{"compound": "the gas-phase dissociative electron attachment e⁻ + PdBr2 → PdBr⁻ + Br", "method": "r2SCAN-D4//ωB97X-D3(BJ)", "remark": "not checked against measurements", "thermochemical threshold energy at 0 K [eV]": 0.07}
{"compound": "gas-phase dissociative electron attachment e⁻ + CH2=CMeCOOMe → CH3C(CH2)CO⁻ + OCH3", "system": "parent molecule: methyl methacrylate", "method": "PBE0-D3(BJ)//ωB97X-D3(BJ)", "remark": "not checked against measurements; a ground state's spin is unsure", "thermochemical threshold energy at 0 K [eV]": 3.74}
{"compound": "the gas-phase dissociative electron attachment e⁻ + Zr(MeCp)2Me → Zr(MeCp)2⁻ + CH3", "method": "ωB97M-V//ωB97X-D3(BJ)", "remark": "not checked against measurements", "thermochemical threshold energy at 0 K [eV]": 2.77}
{"compound": "gas-phase dissociative electron attachment e⁻ + IrCp(CO)(PMe3) → Ir(CO)(PMe3)⁻ + Cp", "method": "ωB97M-V//ωB97X-D3(BJ)", "remark": "not checked against measurements", "thermochemical threshold energy at 0 K [eV]": 3.38}
{"compound": "dissociative electron ionisation of an isolated CoF2(OH) molecule giving neutral CoF(OH), F⁺ and 2 outgoing electrons", "method": "PBE0-D3(BJ)//ωB97X-D3(BJ)", "remark": "not checked against measurements", "thermochemical threshold energy at 0 K [eV]": 20.65}
{"compound": "CuCl⁺ + Br + 2e⁻ channel in electron ionization of gaseous CuClBr", "method": "r2SCAN-D4//ωB97X-D3(BJ)", "remark": "not checked against measurements", "thermochemical threshold energy at 0 K [eV]": 12.62}
{"compound": "electron-impact fragmentation of Sc(SH)3 gas into the positive ion Sc(SH)2⁺ and the negative ion SH⁻", "method": "B2GP-PLYP-D3(BJ)//ωB97X-D3(BJ)", "remark": "not checked against measurements", "thermochemical threshold energy at 0 K [eV]": 8.52}
{"compound": "dissociative electron ionisation of an isolated TiF3(OH) molecule into TiF3⁺, neutral OH and 2 outgoing electrons", "method": "PBE0-D3(BJ)//ωB97X-D3(BJ)", "remark": "not checked against measurements", "thermochemical threshold energy at 0 K [eV]": 13.82}
{"compound": "the gas-phase dissociative electron attachment e⁻ + RuOBr2 → RuBr2 + O⁻", "method": "PBE0-D3(BJ)//ωB97X-D3(BJ)", "remark": "not checked against measurements; a ground state's spin is unsure", "thermochemical threshold energy at 0 K [eV]": 2.74}
{"compound": "formation of the RhOF⁺/F⁻ ion pair in electron collisions with free RhOF2 molecules", "method": "PBE0-D3(BJ)//ωB97X-D3(BJ)", "remark": "not checked against measurements", "thermochemical threshold energy at 0 K [eV]": 10.31}
{"compound": "formation of the RuClBr⁺/Cl⁻ ion pair in electron collisions with free RuCl2Br molecules", "method": "r2SCAN-D4//ωB97X-D3(BJ)", "remark": "not checked against measurements", "thermochemical threshold energy at 0 K [eV]": 8.52}
{"compound": "fragmentation of an isolated B(OH)3 molecule into B(OH)2⁻ and OH upon electron attachment", "method": "CCSD(T)//ωB97X-D3(BJ)", "remark": "not checked against measurements", "thermochemical threshold energy at 0 K [eV]": 5.74}
{"compound": "gas-phase dissociative ionization e⁻ + AsH2(SiMe3) → AsH2 + SiMe3⁺ + 2 e⁻", "method": "PBE0-D3(BJ)//ωB97X-D3(BJ)", "remark": "not checked against measurements", "thermochemical threshold energy at 0 K [eV]": 9.14}
{"compound": "gas-phase dissociative ionization e⁻ + SiMe(OH)2 → Si(OH)2⁺ + CH3 + 2 e⁻", "method": "CCSD(T)//ωB97X-D3(BJ)", "remark": "not checked against measurements", "thermochemical threshold energy at 0 K [eV]": 10.81}
{"compound": "dissociative electron ionisation of an isolated TiCl(OH)2 molecule giving neutral Ti(OH)2, Cl⁺ and 2 outgoing electrons", "method": "r2SCAN-D4//ωB97X-D3(BJ)", "remark": "not checked against measurements", "thermochemical threshold energy at 0 K [eV]": 18.00}
{"compound": "gas-phase ion-pair formation e⁻ + InMe(PH3) → InMe⁻ + PH3⁺ + e⁻", "method": "PBE0-D3(BJ)//ωB97X-D3(BJ)", "remark": "not checked against measurements", "thermochemical threshold energy at 0 K [eV]": 9.67}
{"compound": "reaction BCl3(thf)(g) + e⁻ → BCl2(thf)(g) + Cl⁻(g)", "system": "thf: tetrahydrofuran", "method": "PBE0-D3(BJ)//ωB97X-D3(BJ)", "remark": "not checked against measurements", "thermochemical threshold energy at 0 K [eV]": 1.37}
{"compound": "gas-phase ion-pair formation e⁻ + InMeBr → InBr⁺ + CH3⁻ + e⁻", "method": "CCSD(T)//ωB97X-D3(BJ)", "remark": "not checked against measurements", "thermochemical threshold energy at 0 K [eV]": 9.76}
{"compound": "dipolar dissociation (DD) of an isolated SiF2(OSiH3) molecule by electron impact to give SiF2⁻ and isomerized SiH3O⁺", "method": "PBE0-D3(BJ)//ωB97X-D3(BJ)", "remark": "not checked against measurements", "thermochemical threshold energy at 0 K [eV]": 9.47}
{"compound": "dissociative electron ionisation of an isolated AuCl(PH3) molecule into AuCl⁺, neutral PH3 and 2 outgoing electrons", "method": "ωB97M-V//ωB97X-D3(BJ)", "remark": "not checked against measurements", "thermochemical threshold energy at 0 K [eV]": 12.54}
{"compound": "reaction CrCl3(g) + e⁻ → CrCl2⁻(g) + Cl(g)", "method": "r2SCAN-D4//ωB97X-D3(BJ)", "remark": "not checked against measurements", "thermochemical threshold energy at 0 K [eV]": 0.74}
{"compound": "gas-phase dissociative electron attachment e⁻ + AlH2(NEtMe) → AlH(NEtMe) + H⁻", "method": "r2SCAN-D4//ωB97X-D3(BJ)", "remark": "not checked against measurements", "thermochemical threshold energy at 0 K [eV]": 2.77}
{"compound": "reaction Bi(SH)2(g) + e⁻ → Bi(SH)(g) + SH⁻(g)", "method": "CCSD(T)//ωB97X-D3(BJ)", "remark": "not checked against measurements", "thermochemical threshold energy at 0 K [eV]": -0.36}
{"compound": "gas-phase negative ion formation via e⁻ + SiCl2Br2 → SiClBr2 + Cl⁻", "method": "CCSD(T)//ωB97X-D3(BJ)", "remark": "not checked against measurements", "thermochemical threshold energy at 0 K [eV]": 1.03}